Computed values

[PBE+D3(BJ)] monoclinic TaPt3S2Se6 (Pm), neutral sulfur vacancy (next to 3 Pt), supercell size: 36 atoms, reference: pure elements (remark: doubtful): formation energy = 2.1 eV
[revPBE] rutile TiO2, neutral lithium interstitial defect, oxygen-rich, 24 atoms/cell (remark: doubtful: it includes the strain energy of another functional's geometry): formation energy = -0.8 eV